| Compound | Symmetry | System | Method | Approx. Co share of PDOS(EF) [%] | Approx. Si share of PDOS(EF) [%] | Approx. Rh share of PDOS(EF) [%] |
|---|---|---|---|---|---|---|
| CoSi₂ | Fm3̄m | randomly distributed substitutional Rh on Co sites, 12.1 per 100 lattice sites, or 36% of the Co sites | r²SCAN on PBEsol geometries | 52 | 25 | 24 |